Within r²SCAN+U, monoclinic Sr$_{4}$Ca$_{4}$Mn$_{7}$TiO$_{24}$ (Cm) is found to have a width of the fully spin-polarized energy window below the VBM of 0.05 eV and an opposite-spin CBM relative to the overall CBM of 0.00 eV.